r2SCAN+SOC predicts that PbPo (F-43m) has a formation energy per atom of -0.1 eV per atom. PBEsol predicts that Cr<sub>3</sub>Mo<sub>5</sub> (Im-3m) has a formation energy per atom of 0.1 eV per atom.